Formula; Case; Functional; Remark; Change in work function after coating (Δφ) [eV]
Ta-terminated (0001) face of θ-TaN; ordered monolayer of the amine C8H19N (R-NH2 → RNH2*, R = octyl), 3.84 molecules per square nanometre, with 2 in the computational cell; r2SCAN+rVV10 on rev-vdW-DF2 geometries; "this kind of calculation missed its lab check; such changes were mostly too negative"; -2.72